We ran r²SCAN on interstitial Pd in tetragonal PbTiO3 in P4mm (remark: the spin is unsure; a lower state may be missing) and found that its unpaired electrons (charge +2) is 0.0, its unpaired electrons (charge +1) is 1, its unpaired electrons (charge 0) is 0.0 and its local moment on the Pd atom (charge +1, in its PAW sphere) is 0.62 μB.

When interstitial Ru in Al7BN8 in Cm (an ordered alloy) is calculated with r²SCAN (remark: the spin is unsure; a lower state may be missing), the unpaired electrons (charge +4) is 2, the unpaired electrons (charge +3) is 1, the unpaired electrons (charge +2) is 0.0, the unpaired electrons (charge 0) is 0.0, the unpaired electrons (charge -1) is 1 and the unpaired electrons (charge -2) is 0.0.

When Pd_i in trigonal YOF is calculated with r²SCAN (remark: the spin is unsure; a lower state may be missing), the unpaired electrons (charge +4) is 0.0, the unpaired electrons (charge +3) is 1, the unpaired electrons (charge +1) is 1, the unpaired electrons (charge 0) is 0.0, the unpaired electrons (charge -2) is 0.0 and the local moment on the Pd atom (charge +3, in its PAW sphere) is 0.49 μB.

We ran r²SCAN+rVV10 on Re_Al in In3AlAs4 in P-43m, #215 (an ordered alloy) (remark: the spin is unsure) and found that its unpaired electrons (charge +2) is 2, its unpaired electrons (charge +1) is 1, its unpaired electrons (charge 0) is 0.0, its local moment on the Re atom (charge +2, in its PAW sphere) is 1.34 μB and its local moment on the Re atom (charge +1, in its PAW sphere) is 0.69 μB.

We ran r²SCAN on In_C in Si2CN4 in Aea2, #41 and found that its unpaired electrons (charge +2) is 1, its unpaired electrons (charge +1) is 0.0, its unpaired electrons (charge 0) is 1, its unpaired electrons (charge -1) is 0.0, its unpaired electrons (charge -2) is 1 and its unpaired electrons (charge -3) is 0.0.

We ran r²SCAN on Co on Ta's site in Ta3N5 in Cmcm (on the 4c site with 6 N neighbours at a mean 2.08 Å) and found that its unpaired electrons (charge +3) is 1, its unpaired electrons (charge +2) is 0.0, its unpaired electrons (charge -3) is 3, its local moment on the Co atom (charge +3, in its PAW sphere) is 1.07 μB and its local moment on the Co atom (charge -3, in its PAW sphere) is 2.51 μB.

We ran r²SCAN on Rh_Zr in HfZrO4 in P21, #4 (an ordered alloy) (remark: the spin is unsure) and found that its unpaired electrons (charge +3) is 2, its unpaired electrons (charge +2) is 3, its unpaired electrons (charge +1) is 2, its unpaired electrons (charge 0) is 1, its unpaired electrons (charge -1) is 0.0 and its unpaired electrons (charge -2) is 1.

We ran r²SCAN on Ta_i in A-type La2O3 (remark: the spin is unsure; a lower state may be missing) and found that its unpaired electrons (charge 0) is 1 and its unpaired electrons (charge -1) is 0.0.

We ran r²SCAN on Au_Al in InAl3P4 in P-43m, #215 (an ordered alloy) (remark: the spin is unsure) and found that its unpaired electrons (charge +2) is 0.0, its unpaired electrons (charge +1) is 1, its unpaired electrons (charge -1) is 1, its unpaired electrons (charge -2) is 0.0, its local moment on the Au atom (charge +1, in its PAW sphere) is 0.13 μB and its local moment on the Au atom (charge -1, in its PAW sphere) is 0.19 μB.

We ran r²SCAN on As on O's site in PbZrO3 in Pbam (on the 4e site with 2 Zr + 2 Pb neighbours at a mean 2.33 Å) and found that its unpaired electrons (charge +7) is 0.0, its unpaired electrons (charge +5) is 0.0, its unpaired electrons (charge +4) is 1, its unpaired electrons (charge +3) is 0.0 and its unpaired electrons (charge -1) is 0.0.

We ran r²SCAN+rVV10 on Bi on Al's site in AlSb in F-43m and found that its unpaired electrons (charge +2) is 0.0, its unpaired electrons (charge +1) is 1, its unpaired electrons (charge 0) is 0.0 and its local moment on the Bi atom (charge +1, in its PAW sphere) is 0.00 μB.

When B_Se in MgZnSe2 in P-4m2, #115 (an ordered alloy) is calculated with r²SCAN+rVV10 (remark: the spin is unsure), the unpaired electrons (charge +3) is 0.0, the unpaired electrons (charge +1) is 0.0, the unpaired electrons (charge -1) is 2 and the unpaired electrons (charge -2) is 1.

We ran r²SCAN on a vanadium substitutional on B in BN in F-43m, #216 and found that its unpaired electrons (charge +2) is 0.0, its unpaired electrons (charge +1) is 1, its unpaired electrons (charge 0) is 2, its unpaired electrons (charge -1) is 3, its local moment on the V atom (charge +1, in its PAW sphere) is 0.94 μB and its local moment on the V atom (charge 0, in its PAW sphere) is 1.80 μB.

When a vanadium substitutional on Al in rhombohedral LaAlO3 in R-3c, #167 is calculated with r²SCAN, the unpaired electrons (charge +2) is 0.0, the unpaired electrons (charge +1) is 1, the unpaired electrons (charge 0) is 2, the unpaired electrons (charge -1) is 3, the local moment on the V atom (charge +1, in its PAW sphere) is 0.93 μB and the local moment on the V atom (charge 0, in its PAW sphere) is 1.74 μB.

We ran r²SCAN on Sn_Si in zircon (ZrSiO4) (remark: the spin is unsure) and found that its unpaired electrons (charge +3) is 1, its unpaired electrons (charge +2) is 0.0, its unpaired electrons (charge 0) is 0.0 and its unpaired electrons (charge -2) is 0.0.

When Si_Sb in Al8SbAs7 in F-43m, #216 (an ordered alloy) is calculated with r²SCAN, the unpaired electrons (charge 0) is 1, the unpaired electrons (charge -1) is 0.0 and the local moment on the Si atom (charge 0, in its PAW sphere) is 0.09 μB.